We ran B3LYP-D4/C-PCM with no outer waters on aqueous [Cu(CHN4)(H2O)4]⁺ (square pyramidal, doublet, ligand bound by 1 ring N; ligand, in any protonation state: tetrazolate) and found that its highest harmonic vibrational frequency is 3835 1/cm.
When aqueous [Cu(C2H4N4)(H2O)5]²⁺ (octahedral, doublet, ligand bound by 1 ring N, protonated at ring N; ligand, in any protonation state: 3-amino-1,2,4-triazole) is calculated with B3LYP-D4/C-PCM with no outer waters, the highest harmonic vibrational frequency is 3843 1/cm.
When [VO$_2$(C$_2$O$_4$)(H$_2$O)]⁻ in aqueous solution (distorted trigonal bipyramidal, singlet, ligand bound by 2 carboxyl O; ligand, in any protonation state: oxalate) is calculated with B3LYP-D4/C-PCM with no outer waters, the highest harmonic vibrational frequency is 3801 1/cm.
When [Fe(C$_3$H$_4$N$_2$)(OH)(H$_2$O)$_4$]²⁺ dissolved in water (octahedral, sextet, ligand bound by 1 ring N, protonated at ring N; ligand, in any protonation state: pyrazole) is calculated with B3LYP-D4/C-PCM with no outer waters, the highest harmonic vibrational frequency is 3815 1/cm.
When Cu(C$_2$HO$_4$)(H$_2$O)$_5$⁺ (aq) (octahedral, doublet, ligand bound by 1 carboxyl O, protonated at carboxyl O; ligand, in any protonation state: oxalate) is calculated with B3LYP-D4/C-PCM with no outer waters, the highest harmonic vibrational frequency is 3844 1/cm.
We ran B3LYP-D4/C-PCM with no outer waters on [Cu(N$_2$H$_4$)(H$_2$O)$_5$]²⁺ dissolved in water (octahedral, doublet, ligand bound by 1 amine N; ligand, in any protonation state: hydrazine) and found that its highest harmonic vibrational frequency is 3841 1/cm.
When the [RuO(HO$_2$)(O$_2$)(OH)(H$_2$O)] species in an aqueous medium (trigonal bipyramidal, triplet, ligand bound by 2 O, protonated at O; ligand, in any protonation state: peroxide) is calculated with B3LYP-D4/C-PCM with no outer waters (remark: a ligand is largely a radical, so the oxidation state is only formal), the highest harmonic vibrational frequency is 3758 1/cm.
When [SbF(OH)$_4$]²⁻ in aqueous solution (five-coordinate, distorted square pyramid, S = 0) is calculated with B3LYP-D4/C-PCM with no outer waters, the highest harmonic vibrational frequency is 3783 1/cm.
When ZrCl$_3$(H$_2$O)$_4$⁺ (aq) (pentagonal dipyramidal, spin singlet) is calculated with B3LYP-D4/C-PCM with no outer waters, the highest harmonic vibrational frequency is 3817 1/cm.
When [Fe(C$_3$H$_2$O$_4$)$_2$(H$_2$O)$_2$]⁻ in aqueous solution (octahedral, sextet, ligand bound by 4 carboxyl O; ligand, in any protonation state: malonate) is calculated with B3LYP-D4/C-PCM with no outer waters, the highest harmonic vibrational frequency is 3816 1/cm.
We ran B3LYP-D4/C-PCM with no outer waters on Fe(C$_2$H$_4$NO$_2$)(OH)(H$_2$O)$_3$⁺ (aq) (octahedral, sextet, ligand bound by 1 amine N and 1 carboxyl O; ligand, in any protonation state: glycinate) and found that its highest harmonic vibrational frequency is 3816 1/cm.
We ran B3LYP-D4/C-PCM with no outer waters on [Cu(C$_2$O$_4$)$_2$(H$_2$O)]²⁻ in aqueous solution (square pyramidal, doublet, ligand bound by 4 carboxyl O; ligand, in any protonation state: oxalate) and found that its highest harmonic vibrational frequency is 3839 1/cm.
We ran B3LYP-D4/C-PCM with no outer waters on C$_3$H$_5$O$_3$(1−) (solvent: water) (singlet, protonated at alcohol O; ligand, in any protonation state: L-lactate) and found that its highest harmonic vibrational frequency is 3567 1/cm.
We ran B3LYP-D4/C-PCM with no outer waters on [Ga(C$_2$H$_8$N$_2$)$_2$(H$_2$O)$_2$]³⁺ dissolved in water (octahedral, singlet, ligand bound by 4 amine N; ligand, in any protonation state: ethylenediamine) and found that its highest harmonic vibrational frequency is 3805 1/cm.
We ran B3LYP-D4/C-PCM with no outer waters on Cu(C$_2$H$_4$N$_4$)(OH)(H$_2$O)$_3$⁺ (aq) (square pyramidal, doublet, ligand bound by 1 ring N, protonated at ring N; ligand, in any protonation state: 3-amino-1,2,4-triazole) and found that its highest harmonic vibrational frequency is 3840 1/cm.
We ran B3LYP-D4/C-PCM with no outer waters on [MoCl$_6$]²⁻ in aqueous solution (oct., spin mult. 3) (remark: a species may have a lower form) and found that its highest harmonic vibrational frequency is 312 1/cm.